Computed values

- Hf2Zr2S5O (Cm, monoclinic): DFT (PBEsol) (remark: doubtful: the cell and its end members may not have kept one structure) ΔE_mix vs. C2/m HfZrS3 and C2/m HfZrO3 26.47 meV atom⁻¹